Q: What does DFT-PBEsol give for A15 Mo3Os [Pm-3n] (r2SCAN structure)?
A: The G/A (ballistic) across (001) is 0.923 ×10¹⁵ S/m², the G/A (ballistic) across (110) is 0.973 ×10¹⁵ S/m² and the G/A (ballistic) across (111) is 0.995 ×10¹⁵ S/m².

Task: estimate the DFT-HSE06 result for fluorite-type AuGa2 (r2SCAN-optimized geometry).
Answer: G/A (ballistic) across (001) 0.701 ×10¹⁵ S/m², G/A (ballistic) across (110) 0.708 ×10¹⁵ S/m² and G/A (ballistic) across (111) 0.735 ×10¹⁵ S/m²

Q: What does r2SCAN + spin-orbit coupling give for orthorhombic ScRhSi2 [Pnma, no. 62] (crystal structure from r2SCAN, cell edges b, a, c in order of increasing length)?
A: The G/A (ballistic) across (001) is 0.0877 ×10¹⁵ S/m², the G/A (ballistic) across (100) is 0.182 ×10¹⁵ S/m², the G/A (ballistic) across (010) is 0.260 ×10¹⁵ S/m², the G/A (ballistic) across (110) is 0.248 ×10¹⁵ S/m², the G/A (ballistic) across (101) is 0.162 ×10¹⁵ S/m² and the G/A (ballistic) across (011) is 0.242 ×10¹⁵ S/m².

Task: estimate the DFT-HSE06 result for tetragonal V3B2 [P4/mbm, no. 127] (remark: not checked against measurements; this method has a lower state, which isn't used).
Answer: G/A (ballistic) across (001) 0.652 ×10¹⁵ S/m², G/A (ballistic) across (100) 0.436 ×10¹⁵ S/m², G/A (ballistic) across (110) 0.426 ×10¹⁵ S/m², G/A (ballistic) across (101) 0.590 ×10¹⁵ S/m², G/A (ballistic) across (111) 0.549 ×10¹⁵ S/m² and orientation-averaged ballistic conductance per unit area 0.491 ×10¹⁵ S/m²

Q: What does r2SCAN + spin-orbit coupling give for tetragonal BaOs2P2 [I4/mmm, no. 139] (r2SCAN-optimized geometry)?
A: The G/A (ballistic) across (001) is 0.178 ×10¹⁵ S/m², the G/A (ballistic) across (100) is 0.387 ×10¹⁵ S/m², the G/A (ballistic) across (110) is 0.379 ×10¹⁵ S/m², the G/A (ballistic) across (101) is 0.372 ×10¹⁵ S/m² and the G/A (ballistic) across (111) is 0.371 ×10¹⁵ S/m².

Q: What does DFT-HSE06 give for CrB-type SrGe (r²SCAN meta-GGA geometry, axes labelled b, a, c from longest to shortest)?
A: The G/A (ballistic) across (001) is 0.225 ×10¹⁵ S/m², the G/A (ballistic) across (100) is 0.161 ×10¹⁵ S/m², the G/A (ballistic) across (010) is 0.0950 ×10¹⁵ S/m², the G/A (ballistic) across (110) is 0.158 ×10¹⁵ S/m², the G/A (ballistic) across (101) is 0.207 ×10¹⁵ S/m² and the G/A (ballistic) across (011) is 0.214 ×10¹⁵ S/m².

Q: What does r2SCAN + spin-orbit coupling give for orthorhombic CaAu2 [Imma, no. 74] (crystal structure from r²SCAN, cell edges a, b, c in order of increasing length)?
A: The G/A (ballistic) across (001) is 0.473 ×10¹⁵ S/m², the G/A (ballistic) across (100) is 0.516 ×10¹⁵ S/m², the G/A (ballistic) across (010) is 0.361 ×10¹⁵ S/m², the G/A (ballistic) across (110) is 0.508 ×10¹⁵ S/m², the G/A (ballistic) across (101) is 0.512 ×10¹⁵ S/m² and the G/A (ballistic) across (011) is 0.421 ×10¹⁵ S/m².

Task: estimate the DFT-r2SCAN result for orthorhombic Cu5As2 [Ibam, no. 72] (r²SCAN meta-GGA geometry, axes labelled b, a, c from longest to shortest).
Answer: G/A (ballistic) across (001) 0.528 ×10¹⁵ S/m², G/A (ballistic) across (100) 0.558 ×10¹⁵ S/m², G/A (ballistic) across (010) 0.545 ×10¹⁵ S/m², G/A (ballistic) across (110) 0.555 ×10¹⁵ S/m², G/A (ballistic) across (101) 0.546 ×10¹⁵ S/m² and G/A (ballistic) across (011) 0.523 ×10¹⁵ S/m²

Task: estimate the DFT-r2SCAN result for YPdSi [Pmmn] (r2SCAN structure, axes a < c < b).
Answer: G/A (ballistic) across (001) 0.200 ×10¹⁵ S/m², G/A (ballistic) across (100) 0.382 ×10¹⁵ S/m², G/A (ballistic) across (010) 0.276 ×10¹⁵ S/m², G/A (ballistic) across (110) 0.369 ×10¹⁵ S/m², G/A (ballistic) across (101) 0.346 ×10¹⁵ S/m² and G/A (ballistic) across (011) 0.239 ×10¹⁵ S/m²

Q: What does DFT-PBEsol give for orthorhombic Y2Ni3Si5 [Ibam, no. 72] (r²SCAN meta-GGA geometry, axes labelled b, a, c from longest to shortest)?
A: The G/A (ballistic) across (001) is 0.342 ×10¹⁵ S/m², the G/A (ballistic) across (100) is 0.240 ×10¹⁵ S/m², the G/A (ballistic) across (010) is 0.315 ×10¹⁵ S/m², the G/A (ballistic) across (110) is 0.278 ×10¹⁵ S/m², the G/A (ballistic) across (101) is 0.318 ×10¹⁵ S/m² and the G/A (ballistic) across (011) is 0.343 ×10¹⁵ S/m².

Task: estimate the DFT-PBEsol result for BaSn [Cmcm] (r2SCAN structure, axes c < a < b).
Answer: G/A (ballistic) across (111) 0.144 ×10¹⁵ S/m²

Task: estimate the LAK result for hexagonal ZrPtGa [P-62c, no. 190] (r2SCAN-optimized geometry).
Answer: G/A (ballistic) across (0001) 0.309 ×10¹⁵ S/m², G/A (ballistic) across (10-10) 0.117 ×10¹⁵ S/m², G/A (ballistic) across (11-20) 0.120 ×10¹⁵ S/m² and G/A (ballistic) across (10-11) 0.215 ×10¹⁵ S/m²